First-principles data

With r2SCAN+rVV10//rev-vdW-DF2, we obtain for the bond-breaking step that turns adsorbed CHCHNH2 into adsorbed CHCHNH plus hydrogen adatom on Al/Ni-terminated NiAl(110) (remark: not checked against measurements) a reaction energy (each species adsorbed separately) of -0.31 eV.
Calculations on the loss of hydrogen from SiH2N(C(CH3)(NCH3))(CH3)* to form SiHN(C(CH3)(NCH3))(CH3)* and H* on the Si-terminated (111) facet of CoSi2 with RPBE//rev-vdW-DF2 (remark: not checked against measurements) yield a reaction energy (each species adsorbed separately) of -0.05 eV.
Calculations on H scission step SiHOC(CH3)(CHC(CH3)(O))* → SiOC(CH3)(CHC(CH3)(O))* + H* on the (0001) facet of Co with r2SCAN+rVV10//rev-vdW-DF2 (remark: not checked against measurements) yield a reaction energy (each species adsorbed separately) of 0.13 eV.
With HSE06-D3(BJ)//r2SCAN+rVV10, we obtain for the reaction [C6H6N]* + HfI4 → I* + [C6H6N]HfI3 at a full inhibitor layer of aniline (bound by aniline + OH* → C6H6N* + H2O; 4.2 per nm²), less one molecule per cell, on a-HfO2 with a surface OH coverage of 6.7 per nm² (surface cell area 1.19 nm²) (remark: not checked against measurements; in the adsorbed product the ligand only bridges to the surface; one patch of a glass that a learned potential made) a reaction energy (from the separated reactants to the adsorbed products) of -0.48 eV.
With RPBE//rev-vdW-DF2, we obtain for breakdown of Mo(C2H4)Cl3 already adsorbed on molybdenum (110) into MoCl3* and C2H4* (remark: this method puts whole depositions too far uphill) a reaction energy (each species adsorbed separately) of 0.23 eV.
With optB88-vdW//rev-vdW-DF2, we obtain for the elementary step AlH2(hfac)* → hfac* + AlH2* over Ru(0001) (hfac: hexafluoroacetylacetonate) (remark: this method puts whole depositions too far uphill) a reaction energy (each species adsorbed separately) of 1.00 eV.
Calculations on the reaction MoOI3* → MoOI2* + I* on Si-terminated hexagonal MoSi2(10-11) with rev-vdW-DF2 (remark: this method puts whole depositions too far uphill; the surface itself rearranges) yield a reaction energy (each species adsorbed separately) of -0.85 eV.
Calculations on the reaction Al(CH3CH(CH2)CH3)F* → Al(CH3CH(CH2)CH3)* + F* on Al/Ir-terminated IrAl(110) with optB88-vdW//rev-vdW-DF2 (remark: this method puts whole depositions too far uphill) yield a reaction energy (each species adsorbed separately) of 0.83 eV.
With RPBE//rev-vdW-DF2, we obtain for AlH(CH3)2* + RuCl4* → AlH(CH3)2Cl* + RuCl3* on RuAl(100) (Al termination) (remark: this method puts whole depositions too far uphill; a bond is so stretched that an adsorbate may be little more than its pieces) a reaction energy (each species adsorbed separately) of -0.29 eV.
With optB88-vdW//rev-vdW-DF2, we obtain for *AlH3Cl → *AlH3 + *Cl over W(110) (remark: this method puts whole depositions too far uphill) a reaction energy (each species adsorbed separately) of 0.02 eV.
Calculations on the elementary step cyclo[CH2CH2CH2CH2CH2CH]_ads → cyclo[CH2CH2CH2CH2CHCH]_ads + H_ads at the Si-terminated Mo3Si(110) surface with r2SCAN+rVV10//rev-vdW-DF2 (remark: not checked against measurements) yield a reaction energy (each species adsorbed separately) of 0.96 eV.
Calculations on the reaction SiMe3(NMe2) → SiMe3* + NMe2* (SiMe3(NMe2) = (dimethylamino)trimethylsilane) on amorphous MoO3 with 4.1 OH per nm² (a model of molybdenum's native oxide) (1.46 nm² cell) with optB88-vdW//r2SCAN+rVV10 (remark: not checked against measurements; one patch of a glass that a learned potential made) yield a reaction energy (from the separated reactants to the adsorbed products) of -1.44 eV.
With rev-vdW-DF2, we obtain for formation of cyclo[CCH2CH2CHCCHCH2CH]* and H* from cyclo[CCH2CH2CHCCH2CH2CH]* on the Ir(111) facet (remark: not checked against measurements) a reaction energy (each species adsorbed separately) of -0.38 eV.
Calculations on *CHOH → *COH + *H on t-WSi2(112) (tetragonal phase, Si-terminated) with RPBE//rev-vdW-DF2 (remark: not checked against measurements; the surface itself rearranges) yield a reaction energy (each species adsorbed separately) of 0.02 eV.
Calculations on the reaction Rh(CH3CH(CH2)CH3)F* → RhF* + CH3CH(CH2)CH3* on Al/Rh-terminated RhAl(110) with optB88-vdW//rev-vdW-DF2 (remark: this method puts whole depositions too far uphill) yield a reaction energy (each species adsorbed separately) of 0.69 eV.
Calculations on the etch step *NH2 + *NH → *N + NH3(g) (NH3 forming from NH2 and a neighbouring NH; once the site has reacted with 3 HF) on bare AlN(10-10) (0.93 nm² cell) with RPBE//r2SCAN+rVV10 (remark: not checked against measurements; other bonds change too; the initial surface may have a lower form) yield a reaction energy (to the separated products, at the best site found) of 1.93 eV.
With optB88-vdW//rev-vdW-DF2, we obtain for loss of one I atom from adsorbed SiF3I to the surface, forming SiF3* and I*, on Si-terminated TaSi2(10-12) (remark: not checked against measurements; the surface itself rearranges) a reaction energy (each species adsorbed separately) of -1.26 eV.
With r2SCAN+rVV10, we obtain for the reaction [C4H9S]* + Ru(dmbd)(CO)3 → [C4H9S]Ru(dmbd)(CO)2* + CO (Ru(dmbd)(CO)3 = tricarbonyl(2,3-dimethylbutadiene)ruthenium) at a full inhibitor layer of butanethiol (bound by BuSH → C4H9S* + ½ H2; 5.6 per nm²), less one molecule per cell, on bare TiN(100) (1.78 nm² cell) (remark: not checked against measurements; a spectator ligand has slipped on or left its metal; the reference layer relaxed to a lower form) a reaction energy (from the separated reactants to the adsorbed products) of 1.97 eV.
With RPBE//rev-vdW-DF2, we obtain for Ti(CH3)Cl2* + AlH3Cl* → TiH(CH3)Cl2* + AlH2Cl* on Al3Ti(110) (Al termination) (remark: this method puts whole depositions too far uphill) a reaction energy (each species adsorbed separately) of -0.53 eV.
Calculations on the reaction cod* + O* → cyclo[CCH2CH2CHCHCH2CH2CH]* + OH* on Rh(211) (cod: 1,5-cyclooctadiene) with RPBE//rev-vdW-DF2 (remark: not checked against measurements) yield a reaction energy (each species adsorbed separately) of -0.12 eV.
Calculations on the reaction N-H* + HfCp(NMe2)3 → N-Hf(C5H5)(NMe2)2* + HNMe2 (HfCp(NMe2)3 = (cyclopentadienyl)tris(dimethylamido)hafnium) at a full inhibitor layer of 1,2,4-triazole (bound by triazole + NH2* → C2H2N3* + NH3; 3.4 per nm²), less one molecule per cell, on amorphous Si3N4, surface groups: 4.3 NH2/nm² + 4.3 NH/nm² (surface cell area 1.16 nm²) with rev-vdW-DF2//r2SCAN+rVV10 (remark: not checked against measurements; its edge-sharing tetrahedra may be unusually reactive; one patch of a glass that a learned potential made; the slab has a lower form) yield a reaction energy (from the separated reactants to the adsorbed products) of 0.42 eV and a reaction energy (from the separated reactants to the separated products) of 0.24 eV.
Calculations on Al(C2H5)2* + Ta(CH3)3Cl2* → Al(C2H5)2Cl* + Ta(CH3)3Cl* on Al3Ta(110) (Al termination) with rev-vdW-DF2 (remark: this method puts whole depositions too far uphill; an adsorbed state has a lower form, perhaps behind a barrier) yield a reaction energy (each species adsorbed separately) of -2.28 eV.
With r2SCAN+rVV10//rev-vdW-DF2, we obtain for the elementary step SiCl3I* → SiCl3* + I* on the Ru/Si-terminated (110) surface of RuSi in the CsCl structure type (remark: not checked against measurements) a reaction energy (each species adsorbed separately) of -1.77 eV.
With optB88-vdW//rev-vdW-DF2, we obtain for the surface reaction CH3NCH2* → CH2NCH2* + H* on the Ni-terminated δ-Ni2Si(100) surface (axes b < a < c) (remark: not checked against measurements) a reaction energy (each species adsorbed separately) of 0.44 eV.
With ωB97M-V//r2SCAN+rVV10, we obtain for the reaction [C2H5O]* + HfCl4 → Cl* + [C2H5O]HfCl3 at a full inhibitor layer of ethanol (bound by EtOH + OH* → C2H5O* + H2O; 4.5 per nm²), less one molecule per cell, on hydroxylated m-ZrO2(-111) with 4.5 × 10¹⁴ bridging OH/cm² (surface cell area 1.33 nm²) (remark: not checked against measurements) a reaction energy (from the separated reactants to the separated products) of -0.27 eV.
Calculations on the etch step *CuF + *F → CuF2(g) (the Cu is an adatom, and takes F from the terrace) on Cu(111) with 4.6 F/nm² on the terrace (0.88 nm² supercell) with r2SCAN+rVV10 (remark: not checked against measurements; the open-shell product is less sure) yield a reaction energy (to the separated products) of 2.71 eV and a desorption energy of the gaseous product of 3.13 eV.
With optB88-vdW//r2SCAN+rVV10, we obtain for the reaction [C6H6N]* + Ru(tmm)(CO)3 → [C6H6N]Ru(tmm)(CO)2* + CO (Ru(tmm)(CO)3 = tricarbonyl(trimethylenemethane)ruthenium) at a full inhibitor layer of aniline (bound by aniline + OH* → C6H6N* + H2O; 2.7 per nm²), less one molecule per cell, on a-TiO2 with a surface OH coverage of 4.1 per nm² (surface cell area 1.46 nm²) (remark: not checked against measurements; one patch of a glass that a learned potential made) a reaction energy (from the separated reactants to the adsorbed products) of 0.15 eV and a reaction energy (from the separated reactants to the separated products) of 0.32 eV.
Calculations on the reaction O-H* + Ru(dmbd)(CO)3 → O-Ru(CO)3(dmbd·H)* (Ru(dmbd)(CO)3 = tricarbonyl(2,3-dimethylbutadiene)ruthenium) at a full inhibitor layer of acetic acid (bound by AcOH + OH* → C2H3O2* + H2O; 0.7 per nm²) on methylated amorphous SiO2 as a model for SiOCH, with 2.8 Si–CH3 nm⁻² and 1.4 OH nm⁻² (surface cell area 1.45 nm²) with optB88-vdW//r2SCAN+rVV10 (remark: not checked against measurements; one patch of a glass that a learned potential made; the slab may have a lower form) yield a reaction energy (from the separated reactants to the adsorbed products) of 1.26 eV.
With rev-vdW-DF2//r2SCAN+rVV10, we obtain for the reaction Mo(CO)6 → Mo(CO)5* + CO on OH-functionalized 4H-SiC(0001) with one group on each top-layer Si atom (surface cell area 0.98 nm²) (remark: not checked against measurements; on the hexagonally stacked one of this polytype's two terraces) a reaction energy (from the separated reactants to the adsorbed products) of 0.71 eV, a reaction energy (from the separated reactants to the separated products) of 0.85 eV and a desorption energy of the gaseous product of 0.13 eV.
With RPBE//rev-vdW-DF2, we obtain for the decomposition CHCHCHCHC* → CHCCHCHC* + H* over Al-terminated γ-TiAl(110) (remark: not checked against measurements) a reaction energy (each species adsorbed separately) of 0.02 eV.
With rev-vdW-DF2, we obtain for cyclo[CH2CH2CHCHCH2CHCHCH]* to cyclo[CH2CHCHCHCH2CHCHCH]* + H* over Al-terminated θ-CuAl2(001) (remark: not checked against measurements) a reaction energy (each species adsorbed separately) of 0.28 eV.
With RPBE//rev-vdW-DF2, we obtain for the reaction CpH* → (Cp)* + H* on Si-terminated NiSi2(111) (remark: not checked against measurements) a reaction energy (each species adsorbed separately) of 0.25 eV.